First-principles data

the gas-phase reaction WF4 + H2 → WHF3 + HF by ωB97M-V//PBE0-D3(BJ) (remark: not checked against measurements) → reaction enthalpy at 298 K 108.1 kJ mol⁻¹, Δ_rG (298 K, 1 bar) 93 kJ mol⁻¹, Δ_rG (500 K, 1 bar) 83 kJ mol⁻¹, Δ_rG (700 K, 1 bar) 73 kJ mol⁻¹
vapor-phase BH3 addition to WOF4 producing WH(BH2O)F4 by CCSD(T)//ωB97X-D3(BJ) (remark: not checked against measurements) → enthalpy of reaction at 298 K -3.2 kJ mol⁻¹